Task: estimate the RPBE//rev-vdW-DF2 result for the Langmuir–Hinshelwood step CH₃CH₂OH* + I* → CH₃CH₂O* + HI* on the (110) surface of Mo precovered with 5.3 I per nm² (surface cell area 1.12 nm²) (remark: the layer rearranges into a higher form than its reference, and a lower one may exist).
Answer: Ea relative to separately adsorbed reactants 1.84 eV, transition-state energy relative to the separately adsorbed products 0.71 eV and ΔETS relative to the clean surface (gas-phase reference for both) 1.85 eV